Ir$_2$NiCuAl$_4$ [Cmmm] by DFT-PBEsol => elastic Debye temperature 431.0 K
YCo$_4$Sn [Cmmm] by PET-OMat-S (machine-learned potential) => elastic Debye temperature 332.8 K